Simulation summary

Br1 Cl5 Pb3, atomically thin sheet by PBE (remark: doubtful: the cell and its end members may not have kept one structure) → enthalpy of mixing from the two-dimensional end members PbBr2 and PbCl2 of the same structure type 0.276 meV atom⁻¹